L12 PdCu3 [Pm-3m], Ir substituting for Cu, 1 in 24 by r2SCAN -> unit-cell parameter a 3.683 Å, average nearest-neighbor distance at the 12-coordinate dopant site 2.625 Å, change in cell volume per atom 0.854 %
BiCd2Ag3O6 [C2/m], S_O (site 2 of 2), 1 in every 18 substituted by LDA (remark: doubtful: the average over energy may be far from the value at the Fermi level itself, and can even change the other way) -> density of states within about 0.4 eV of the Fermi energy 0.274 states/eV per atom
Ga10PdLa2 [I4/mmm] by PET-OMat-S (machine-learned potential) -> frequency of the lowest Γ-point optical mode (negative values denote imaginary frequencies) 36.57 cm-1
La3Mn2Sb3O14 [R-3m], Bi substituting for Mn (8-fold site), 1 in 4 by r2SCAN -> unit-cell parameter a 7.607 Å, c-axis length 18.05 Å, average nearest-neighbor distance at the 2-coordinate dopant site 2.266 Å, change in cell volume per atom 2.658 %
(11-20) Al2Ga3P2Sb3 surface [R3m], film 6.2 angstroms in thickness by HSE06 -> E_vac − E_CBM 4.65 eV
Cr2LuLaCSi2 [Cmcm] by HSE06 -> computed band gap 0.00 eV
Sn3Ag2Au4 [C2/m] by r2SCAN -> atomic volume 20.4 Å3/atom
RhIr2Fe, slab model of the (100) surface, t_film ≈ 8 Å, surface ∥ parent {110}_tet by PBEsol -> density of states within about 0.2 eV of the Fermi energy 1.226 states/eV per atom, spin polarization around the Fermi energy -1.64 %, largest local magnetic moment (spin contribution) 2.952 Bohr magnetons